Simulation summary

Compound & Space group & System & Method & Defect formation enthalpy ΔHf [eV] \\
\hline
In2GaAlN4 & Pm & neutral H interstitial, 32-atom cell, from the pure elements & MACE-MPA-0 (machine-learned potential) & 0.66 \\